DFT (PBEsol) run on Co2RhSb3 (P63/mmc) finished: crystallographic density Dx = 9.51 g/cm3, total DOS at the Fermi energy = 0.55 per eV per atom